First-principles data

Within DFT-r2SCAN, rhombohedral Pb$_2$Dy$_3$Nd$_3$C$_2$ (R$\bar{3}$m) is found to have an E$_{form}$ of -0.6 eV per atom. Li3Pb2Lu3Te8 (P2/m) was studied in r2SCAN+rVV10, where its cell volume per atom equals 30 Å³ per atom. Within derived from HSE06, and from the Bethe-Salpeter equation (on r2SCAN's bands, from G0W0's gap), with any spin-orbit correction, ε-MoO$_3$ is found to have a spin-orbit-corrected transition energy of the lowest dipole-allowed exciton of 3.57 eV. Within Boltzmann equation in PET-MAD, on a structure that the potential relaxed and DFT didn't, rhombohedral SnSi$_4$ (R$\bar{3}$m) (temperature: 300) is found to have a wave-like tunneling fraction of κ$_L$ at 300 K from the Boltzmann transport equation with a machine learning potential of 0.53 %, a four-phonon scattering fraction for heat-carrying phonons at 300 K (BTE, MLIP) of 12.0 %, a Λ$_{50}$ at 300 K (phonon BTE, MLIP) of 81.7 nm, a lattice thermal conductivity κ$_a$ at 300 K (Boltzmann transport, ML potential) of 39.33 W m-1 K-1, a κ$_{lat}$ along the b axis at 300 K from the phonon Boltzmann equation with a machine-learned potential of 39.33 W m-1 K-1 and a c-axis lattice thermal conductivity at 300 K from the Boltzmann transport equation with a machine-learned potential of 11.61 W m-1 K-1.